pristine cobalt (0001) substrate, surface Co atom (bonded to 9 Co, and to C of the adsorbate; level with the adsorbate-free surface's top heavy atom) beside intact adsorbed benzotriazole, θ = 1.19 nm⁻²
functional: r2SCAN ΔSCF on r2SCAN+rVV10 geometries
remark: its lab check passed, but had no case like this; its calibration, in a metal, may not carry over; about the mean of a spin-split line
BE(Co 2p3/2) relative to the Fermi edge with single-line experimental calibration: 778.31 eV